DFT results

1. MnNi4Zn3 (I4/mmm): r²SCAN ρ 8.59 g/cm^3, decomposition energy (negative if stable) 30 meV atom⁻¹, E_coh 3.52 eV/atom, total DOS at the Fermi energy 0.33 per eV per atom
2. YPtSb (F-43m): r2SCAN+rVV10 ρ 9.55 g/cm^3, decomposition energy (negative if stable) -163 meV atom⁻¹, E_coh 5.76 eV/atom
3. wolframite indium tantalate (P2/c): r²SCAN ρ 8.23 g/cm^3, decomposition energy (negative if stable) -58 meV atom⁻¹, E_coh 6.25 eV/atom
4. LaIr2O6 (P-31m): r²SCAN ρ 8.38 g/cm^3, decomposition energy (negative if stable) 56 meV atom⁻¹, E_coh 5.57 eV/atom
5. LaFeGeH (P4/nmm): r²SCAN ρ 6.52 g/cm^3, decomposition energy (negative if stable) 59 meV atom⁻¹, E_coh 4.31 eV/atom, total DOS at the Fermi energy 0.08 per eV per atom
6. Mg3Ga2Ge3 (Pnma): r²SCAN ρ 4.61 g/cm^3, decomposition energy (negative if stable) 95 meV atom⁻¹, E_coh 2.91 eV/atom, total DOS at the Fermi energy 0.25 per eV per atom
7. vanadium dioxide(M1) (P21/c): r²SCAN ρ 4.72 g/cm^3, E_coh 6.07 eV/atom, total DOS at the Fermi energy 0.418 per eV per atom; vs measured: density 4.654 g/cm³, cohesive energy 5.9241 eV per atom (monoclinic, 0 K)
8. CuVO2 (R-3m): r²SCAN ρ 5.60 g/cm^3, E_coh 5.42 eV/atom
9. Ag2HgSiSe3S (Cm): r2SCAN+rVV10 ρ 6.11 g/cm^3, decomposition energy (negative if stable) 42 meV atom⁻¹, E_coh 3.20 eV/atom
10. Tc2FeGe5 (P-4n2): r²SCAN ρ 8.64 g/cm^3, decomposition energy (negative if stable) 95 meV atom⁻¹, E_coh 4.64 eV/atom
11. Fe7Ga3 (R-3m): r²SCAN ρ 8.09 g/cm^3, decomposition energy (negative if stable) 72 meV atom⁻¹, E_coh 4.17 eV/atom, total DOS at the Fermi energy 0.91 per eV per atom
12. ZrTi2Sn (Cmcm), no spin: r²SCAN ρ 6.57 g/cm^3, E_coh 4.95 eV/atom, total DOS at the Fermi energy 0.604 per eV per atom
13. Pd5B (C2/m): r²SCAN ρ 10.84 g/cm^3, decomposition energy (negative if stable) 8 meV atom⁻¹, E_coh 4.67 eV/atom, total DOS at the Fermi energy 0.31 per eV per atom
14. Sc2HfS4 (Cmmm): r²SCAN ρ 4.77 g/cm^3, decomposition energy (negative if stable) 10 meV atom⁻¹, E_coh 5.80 eV/atom, total DOS at the Fermi energy 0.41 per eV per atom
15. Ta3Te2 (I4/mmm): optB86b-vdW ρ 11.87 g/cm^3, decomposition energy (negative if stable) 4 meV atom⁻¹, total DOS at the Fermi energy 0.50 per eV per atom
16. SrAl2Te4 (P4/nbm): r2SCAN+rVV10 ρ 4.69 g/cm^3, decomposition energy (negative if stable) -41 meV atom⁻¹, E_coh 3.78 eV/atom
17. ordered Bi2Te1.5Se1.5 (R3m): r2SCAN+D4 ρ 7.49 g/cm^3, decomposition energy (negative if stable) 3 meV atom⁻¹
18. Ca8In15AsO32 (R-3m), no spin: r2SCANh ρ 5.51 g/cm^3
19. Ta6V7 (R-3m): BEEF-vdW ρ 11.65 g/cm^3, decomposition energy (negative if stable) 19 meV atom⁻¹, total DOS at the Fermi energy 1.22 per eV per atom
20. Hf15Ge16Bi (Cm): r²SCAN ρ 11.28 g/cm^3, decomposition energy (negative if stable) 105 meV atom⁻¹, E_coh 5.54 eV/atom, total DOS at the Fermi energy 0.23 per eV per atom
21. KNd2NbO6 (C2/m): r²SCAN ρ 5.66 g/cm^3, decomposition energy (negative if stable) -28 meV atom⁻¹
22. Cs2CdFe(CN)6 (Fm-3m): r²SCAN ρ 3.19 g/cm^3, decomposition energy (negative if stable) 12 meV atom⁻¹, E_coh 5.29 eV/atom
23. LaAu4Cd2 (I4/mmm): r²SCAN ρ 13.13 g/cm^3, decomposition energy (negative if stable) -40 meV atom⁻¹, E_coh 3.42 eV/atom, total DOS at the Fermi energy 0.41 per eV per atom
24. Ti15RuS32 (R-3m): r2SCANh ρ 3.29 g/cm^3, decomposition energy (negative if stable) 53 meV atom⁻¹
25. SrAu10Zn2 (Fmmm): r²SCAN ρ 14.91 g/cm^3, decomposition energy (negative if stable) 19 meV atom⁻¹, E_coh 3.29 eV/atom, total DOS at the Fermi energy 0.27 per eV per atom
26. WAg8Ge7Si8P24 (Cm): r2SCANh ρ 4.36 g/cm^3, decomposition energy (negative if stable) 73 meV atom⁻¹
27. Ba2Pd5Sn3 (Ibam): r²SCAN ρ 8.21 g/cm^3, decomposition energy (negative if stable) 39 meV atom⁻¹, E_coh 4.12 eV/atom, total DOS at the Fermi energy 0.49 per eV per atom
28. Lu8Bi7NbO32 (C2): r2SCANh ρ 9.68 g/cm^3, decomposition energy (negative if stable) 4 meV atom⁻¹
29. ordered MoTe0.5Se1.5 (P3m1): r2SCAN+rVV10 ρ 7.06 g/cm^3, decomposition energy (negative if stable) 21 meV atom⁻¹, E_coh 4.39 eV/atom
30. W2Co21B6 (Fm-3m): r²SCAN ρ 9.85 g/cm^3, decomposition energy (negative if stable) 23 meV atom⁻¹, E_coh 5.39 eV/atom, total DOS at the Fermi energy 0.76 per eV per atom
31. Pu11Ru4Sn9 (Cmmm): r²SCAN ρ 11.80 g/cm^3, decomposition energy (negative if stable) 0 meV atom⁻¹, E_coh 4.28 eV/atom, total DOS at the Fermi energy 1.23 per eV per atom
32. CrGeO4 (I41md): r²SCAN ρ 5.58 g/cm^3, decomposition energy (negative if stable) 26 meV atom⁻¹, E_coh 5.10 eV/atom